DFT results

Pd4AgAu2 in C2, Imm2 order; EAM (force field); E − E(C2/c ordering) 0.899 meV per atom
aluminum tantalum carbide (Al2TaC2) in No. 44; PET-OMAD-S (machine-learned potential); E − E(C2/c ordering) 12.94 meV per atom
Ni-Pd-Au-Al compound NiPd3Au3Al in No. 5; PBEsol; E − E(C2/c ordering) -7.101 meV per atom
NaSbTe2 in No. 1, P1 ordered phase, 58% dissimilar pairs; LAK (remark: doubtful: it includes the strain energy of another functional's geometry); E − E(C2/c ordering) 22.85 meV per atom
Pb3S2Te in No. 12, C2/m configuration; LAK (remark: doubtful: it includes the strain energy of another functional's geometry); E − E(C2/c ordering) -5.855 meV per atom
SbTeSe4 in P2/m; LDA (remark: doubtful: it includes the strain energy of another functional's geometry); E − E(C2/c ordering) -1.247 meV per atom
Pb3SSe2 in C2/m, Immm order; PBEsol; E − E(C2/c ordering) 0.167 meV per atom
cesium rubidium oxide (CsRbO2) in No. 39, C2 ordered phase, 50% dissimilar pairs; LDA; E − E(C2/c ordering) 1.910 meV per atom